DFT-PBE run on LaInPb in I41md finished: volume = 32.6 Å³/atom
LAK run on WCoAl in P3_112 finished: volume = 13.7 Å³/atom
DFT-PBEsol run on Ti3AlN in Pm-3m, at 6 GPa finished: volume = 13.2 Å³/atom
DFT-PBE run on BaPtSb in P-6m2 finished: volume = 30.3 Å³/atom